First-principles data

| Crystal | Space group | Theory | Result |
|---|---|---|---|
| Ti4Ru3Cu | Pmmm | DFT (r2SCAN) | interband ε_2 at 3 eV 28; interband ε_2 at 5 eV 14 |
| VPd6Tl | P4/mmm | DFT (r2SCAN) | Pd–Pd nearest-neighbor distance 2.71 angstrom; d_NN(V–Pd) 2.71 angstrom; d_NN(Pd–Tl) 2.79 angstrom |
| Ba6RhN2Br3 | C2/m | r2SCAN+rVV10 | volume per atom 30 Å³ per atom |
| V3Co4Ga | P4/mmm | DFT (r2SCAN) | V_zz at the Co nucleus -0.43 ×10²¹ V/m²; electric field gradient asymmetry η at the cobalt nucleus 0.33; absolute value of the nuclear quadrupole coupling constant of cobalt 4.33 MHz; frequency of the uppermost Co NQR line 0.917 MHz; V_zz at the Ga nucleus 0.62 ×10²¹ V/m²; electric field gradient asymmetry η at the gallium nucleus 0.00 |
| MgAuIn | P-62m | DFT (r2SCAN) | absolute value of the nuclear quadrupole coupling constant of indium 101 MHz; frequency of the uppermost In NQR line 16.4 MHz |
| Ba3Zn2Bi2Sb2 | C2/m | r2SCAN+rVV10 | Ba-5d N(E_F) per eV per Ba atom 0.11; Zn-3d N(E_F) per eV per Zn atom 0.006; Bi-6s N(E_F) per eV per Bi atom 0.003; Bi-6p N(E_F) per eV per Bi atom 0.26; Sb-5s N(E_F) per eV per Sb atom 0.015; Sb-5p N(E_F) per eV per Sb atom 0.24 |
| γ′-Co3Al | - | DFT (r2SCAN) | optical absorption per unit volume of a small spherical particle in water between 400 and 700 nm 19 μm²/μm³; optical absorption per unit volume of a small spherical particle in water between 700 and 1350 nm 4.1 μm²/μm³ |
| PtAu5 | Cmmm | DFT (r2SCAN) | volume per atom 17 Å³ per atom |
| Mg2Ir3Sn | P-3m1 | DFT (r2SCAN) | bare intraband plasma frequency ħω_p 5.79 eV; lowest principal unscreened plasma frequency 5.51 eV; position of the lowest plasmon resonance 18.51 eV; quasi-static Q_LSPR (−ε_1/ε_2) at 633 nm 0.01; percentage of solar radiation absorbed by an opaque slab 42 %; luminous transmittance of a 10 nm thick film 27 % |
| Cs2(OH)At | P21/m | r2SCAN + SOC | spin splitting ΔE_VB 0.00 meV; coefficient α of the SOC-induced valence-band spin splitting 0.00 eV Å; conduction band spin-splitting energy 0.00 meV; conduction-band spin-splitting coefficient α 0.00 eV Å |
| ordered AgGa1.5Al0.5 | C2/m | DFT (r2SCAN) | volume per atom 18 Å³ per atom |
| CuTa2(P2O7)3 | P21/c | r2SCAN shifted to the HSE06 gap | RI (long-wavelength limit) 1.64; electronic part of the relative permittivity (ε_el) 2.69; refractive index at a wavelength of 589 nm 1.66; static electronic birefringence 0.034; birefringence Δn at 589 nm 0.037; Abbe's number 60 |